{"compound": "low-density amorphous InGaZnO4 (5.53 g/cm³)", "system": "O atom (bonded to 1 In and 3 Zn; 3.32 Å from the defect) at interstitial H (charge +1; as a hydroxyl; nearest metals In at 2.6 Å, In at 2.6 Å, Zn at 2.8 Å, Ga at 3.0 Å and Ga at 3.0 Å)", "method": "r2SCAN", "remark": "not checked against measurements; a learned potential made the glass; without the cell's charged background, about 0.2 eV higher per unit of positive charge; with the core hole its sign may differ", "initial-state O 1s core-level shift (CLS) from the mean O binding energy in the defect-free film [eV]": 0.22, "initial-state oxygen 1s core-electron binding energy minus that of the same atom without the defect [eV]": 0.11}